Simulation summary

Calculations on LiYI3 (space group P21/m) with HSE06 yield a sizes of the largest moments within atomic spheres (Y) of 0.43 μB. Calculations on K2ScNpTe4 (space group P2/m) with r2SCAN+rVV10 yield a mean electron mass of 0.65 m_e. With r²SCAN, we obtain for LaZrIr2Al (space group I-4m2) a mean Bader charge (La) of 1.56 e, a mean Bader charge (Zr) of 1.52 e, a mean Bader charge (Ir) of -2.37 e and a mean Bader charge (Al) of 1.65 e. With r²SCAN, we obtain for Sc2Co3Ni (space group P63/mmc) a mean Bader charge (Sc) of 1.48 e, a mean Bader charge (Co) of -0.69 e and a mean Bader charge (Ni) of -0.89 e. Calculations on NaAlAs2O7 (space group P21/c) with r²SCAN yield a bulk modulus of 94 GPa. Calculations on LaAg(SO4)2 (space group P-3m1) with r²SCAN yield an electron density of states mass of 46 m_e, an effective density of conduction states at 300 K of 7.8e+21 per cm³, a distance to the next conduction band of 0.00 eV, a hole mass of 12 m_e, a hole density of states mass of 22 m_e and an effective density of valence states at 300 K of 2.5e+21 per cm³. Calculations on Li5Hg4Pb (space group P4/mmm) with r²SCAN yield a nearest neighbours (Li–Hg) of 2.85 Å and a nearest neighbours (Li–Pb) of 3.08 Å. With r²SCAN, we obtain for Rb2PtH6 (space group Fm-3m) a volume of 17.1 Å³/atom. With r2SCAN+rVV10, we obtain for LaPuH2Cl4 (space group P-6m2) an electrons per atom (filled shells, H 1s) of 1.1, a band centre from the valence band top (filled shells, H 1s) of -2.99 eV, an electrons per atom (filled shells, Cl 3p) of 5.3 and a band centre from the valence band top (filled shells, Cl 3p) of -3.87 eV. Calculations on CaYNi2Ge4 (space group Amm2) with r²SCAN yield a nearest neighbours (Ni–Ge) of 2.28 Å, a nearest neighbours (Ca–Ge) of 3.10 Å and a nearest neighbours (Y–Ni) of 3.11 Å. With r²SCAN, we obtain for LaFeGa6 (space group P4/mmm) an energy of formation of -0.38 eV/atom. With r2SCAN with spin–orbit coupling, we obtain for Fr5PaO5 (space group C2/m) a r2SCAN gap with the coupling of 1.40 eV.